Computed values

a Si dangling bond (backed by two O and one Si) with added O near the interface of SiO2 on Si(001) (model 2) (0.9 Å from interface 1 on the amorphous SiO₂ side) was studied in r2SCAN meta-GGA (remark: one site in one model; the defect moves or rebonds away from this site; the site was built around H, so may be tight; a lower structure may be missing; the passivant also bonds to other atoms; not checked against measurements), where its passivation reaction energy (negative if exothermic) exchanging atoms with O2 molecules (Fermi level at mid-gap of Si) equals -2.95 eV and its passivation reaction energy (negative if exothermic) from H2O, releasing H2 (Fermi level at mid-gap of Si) equals -0.47 eV.